{"formula": "SrFe2As2", "sg": "I4/mmm, tetragonal", "xc": "r2SCAN", "density [g/cm³]": 5.80, "energy above competing phases [meV/atom]": -72, "cohesive energy [eV/atom]": 4.02, "states at Fermi level [per eV per atom]": 0.08, "experiment": "density = 6.098 g/cm³ (ThCr2Si2 type, single crystal, 250 K, single-crystal x-ray diffraction)"}
{"formula": "CaLu3O2N2", "sg": "P4/mmm", "xc": "PBE", "density [g/cm³]": 9.67, "cohesive energy [eV/atom]": 6.18, "states at Fermi level [per eV per atom]": 0.15}
{"formula": "OsZn2H6", "sg": "P2_1/c, monoclinic", "xc": "r2SCAN", "density [g/cm³]": 6.95, "cohesive energy [eV/atom]": 2.82}
{"formula": "NiAs-type MgSe", "xc": "r2SCAN+rVV10", "density [g/cm³]": 4.21, "energy above competing phases [meV/atom]": 13, "cohesive energy [eV/atom]": 3.72, "experiment": "MgSe (phase not stated): cohesive energy = 662 kJ/mol (heats of formation); MgSe (rock salt, Fm-3m): density = 4.2 g/cm³"}
{"formula": "ScAl3O6", "sg": "R-3, rhombohedral", "xc": "r2SCAN", "density [g/cm³]": 3.98, "energy above competing phases [meV/atom]": 59, "cohesive energy [eV/atom]": 6.57}
{"formula": "Li2NH", "sg": "Cmcm, orthorhombic", "xc": "r2SCAN+rVV10", "density [g/cm³]": 1.58, "energy above competing phases [meV/atom]": -19, "cohesive energy [eV/atom]": 3.20, "experiment": "Li2NH (phase not stated): density = 1.48 g/cm³"}
{"formula": "YbUO4", "sg": "R-3m, rhombohedral", "xc": "r2SCAN+rVV10", "density [g/cm³]": 10.57, "energy above competing phases [meV/atom]": -31, "cohesive energy [eV/atom]": 6.96, "states at Fermi level [per eV per atom]": 0.68}
{"formula": "Pd2B", "sg": "Pnnm, orthorhombic", "xc": "r2SCAN", "density [g/cm³]": 9.76, "energy above competing phases [meV/atom]": -32, "cohesive energy [eV/atom]": 5.07, "states at Fermi level [per eV per atom]": 0.26, "experiment": "density = 9.93 g/cm³ (orthorhombic, theoretical density)"}
{"formula": "NaGaH2", "sg": "P3_121, trigonal", "xc": "r2SCAN", "density [g/cm³]": 2.80, "energy above competing phases [meV/atom]": 35, "cohesive energy [eV/atom]": 2.33}
{"formula": "Sr2ZnN2", "sg": "I4/mmm, tetragonal", "xc": "r2SCAN+rVV10", "density [g/cm³]": 4.76, "energy above competing phases [meV/atom]": -149, "cohesive energy [eV/atom]": 3.80}
{"formula": "TbRhSn", "sg": "P-62m", "xc": "r2SCAN", "density [g/cm³]": 10.03, "energy above competing phases [meV/atom]": -71, "states at Fermi level [per eV per atom]": 0.64}
{"formula": "BaCuAs", "sg": "P6_3/mmc, hexagonal", "xc": "r2SCAN", "density [g/cm³]": 6.08, "energy above competing phases [meV/atom]": -38, "cohesive energy [eV/atom]": 3.84, "states at Fermi level [per eV per atom]": 0.06}
{"formula": "Y2Ni2Ga", "sg": "Immm, orthorhombic", "xc": "r2SCAN", "density [g/cm³]": 6.60, "energy above competing phases [meV/atom]": -10, "cohesive energy [eV/atom]": 4.63, "states at Fermi level [per eV per atom]": 0.57}
{"formula": "BiCl3", "sg": "Fddd, orthorhombic", "xc": "r2SCAN+rVV10", "density [g/cm³]": 4.14, "cohesive energy [eV/atom]": 2.82, "experiment": "BiCl3 (Pna21): density = 4.75 g/cm³ (printed as specific gravity), cohesive energy = 951.2 kJ/mol (298 K, enthalpy of atomisation at 298.15 K)"}
{"formula": "Zn2GaAl3O8", "sg": "R-3m", "xc": "r2SCAN", "density [g/cm³]": 5.04, "energy above competing phases [meV/atom]": 6, "cohesive energy [eV/atom]": 5.48}
{"formula": "Rb2ThB6O12", "sg": "R-3", "xc": "r2SCAN+rVV10", "density [g/cm³]": 3.89, "cohesive energy [eV/atom]": 6.62}
{"formula": "WP2", "sg": "Cmc2_1, orthorhombic", "xc": "r2SCAN", "density [g/cm³]": 9.20, "cohesive energy [eV/atom]": 5.32, "states at Fermi level [per eV per atom]": 0.18, "experiment": "density = 9.17 g/cm³ (MoP2 type)"}
{"formula": "ThRhAs", "sg": "Pnma, orthorhombic", "xc": "r2SCAN", "density [g/cm³]": 10.86, "energy above competing phases [meV/atom]": 10, "cohesive energy [eV/atom]": 6.04, "states at Fermi level [per eV per atom]": 0.14}
{"formula": "Cs2CdS2", "sg": "I4/mmm, tetragonal", "xc": "r2SCAN+rVV10", "density [g/cm³]": 3.47, "energy above competing phases [meV/atom]": 170, "cohesive energy [eV/atom]": 2.86}
{"formula": "Pb2MgTeO6", "sg": "R-3", "xc": "r2SCAN", "density [g/cm³]": 8.61, "energy above competing phases [meV/atom]": 2, "cohesive energy [eV/atom]": 4.28}
{"formula": "AgTaS3", "sg": "Cmcm, orthorhombic", "xc": "r2SCAN", "density [g/cm³]": 6.86, "energy above competing phases [meV/atom]": 0, "cohesive energy [eV/atom]": 4.74, "experiment": "AgTaS3 (phase not stated): density = 6.82 g/cm³ (orthorhombic, layered)"}
{"formula": "pyrochlore Tm2Sn2O7", "xc": "r2SCAN", "density [g/cm³]": 8.37, "energy above competing phases [meV/atom]": -32}
{"formula": "ErMgGa", "sg": "P-62m, hexagonal", "xc": "r2SCAN", "density [g/cm³]": 6.65, "energy above competing phases [meV/atom]": -46, "states at Fermi level [per eV per atom]": 0.11}
{"formula": "ZrTaC2", "sg": "R-3m", "xc": "r2SCAN", "density [g/cm³]": 10.26, "energy above competing phases [meV/atom]": -18, "cohesive energy [eV/atom]": 8.12, "states at Fermi level [per eV per atom]": 0.27}
{"formula": "LuCCl", "sg": "C2/m", "xc": "r2SCAN+rVV10", "density [g/cm³]": 6.71, "energy above competing phases [meV/atom]": 91, "cohesive energy [eV/atom]": 6.01, "states at Fermi level [per eV per atom]": 0.21}
{"formula": "LaNiSb2", "sg": "P4/nmm", "xc": "r2SCAN", "density [g/cm³]": 7.43, "energy above competing phases [meV/atom]": 43, "cohesive energy [eV/atom]": 4.27, "states at Fermi level [per eV per atom]": 0.66}
{"formula": "LiTa2S4", "sg": "P-3m1", "xc": "r2SCAN+rVV10", "density [g/cm³]": 6.87, "energy above competing phases [meV/atom]": 29, "cohesive energy [eV/atom]": 5.70, "states at Fermi level [per eV per atom]": 0.33}
{"formula": "Cu4HfTe4", "sg": "P-43m", "xc": "r2SCAN+rVV10", "density [g/cm³]": 7.15, "energy above competing phases [meV/atom]": 73, "cohesive energy [eV/atom]": 4.00}
{"formula": "AlB2-type ZrB2", "sg": "P6/mmm, hexagonal", "xc": "r2SCAN+rVV10", "density [g/cm³]": 6.10, "energy above competing phases [meV/atom]": -371, "cohesive energy [eV/atom]": 7.28, "states at Fermi level [per eV per atom]": 0.09, "experiment": "density = 6.1 g/cm³ (pore-free), cohesive energy = 7.11 eV per atom (hexagonal, atomization energy from thermochemical data at 298 K)"}
{"formula": "sulvanite-type Cu3TaSe4", "sg": "P-43m, cubic", "xc": "r2SCAN", "density [g/cm³]": 6.28, "energy above competing phases [meV/atom]": -91, "cohesive energy [eV/atom]": 4.31}
{"formula": "WMnB", "sg": "Pnma, orthorhombic", "xc": "r2SCAN", "density [g/cm³]": 12.99, "energy above competing phases [meV/atom]": 4, "cohesive energy [eV/atom]": 6.15, "states at Fermi level [per eV per atom]": 0.30}
{"formula": "LiAlO2", "sg": "Fd-3m", "xc": "r2SCAN", "density [g/cm³]": 3.47, "energy above competing phases [meV/atom]": 8, "cohesive energy [eV/atom]": 5.67, "experiment": "LiAlO2 (phase not stated): density = 2.55 g/cm³"}